First-principles data

Calculations on a ferroelectric Pca2_1 Hf₀.₅Zr₀.₅O₂(001) film sandwiched between W(110) electrodes under short-circuit conditions (8 cation planes thick, ordered alloy, bcc W strained to fit the film, abrupt single-domain model, polarization counted from cubic fluorite, with Mg in place of all the outermost cations and 1 O removed for each outermost cation at its top interface, at the bottom electrode) with PBEsol with a finer k-mesh on r²SCAN+rVV10 geometries (remark: the same calculation in r2SCAN+rVV10 missed its lab check; includes any change in the interface's bonding) yield an n-type SBH difference between polarization states (away from minus toward the electrode) of -0.28 eV.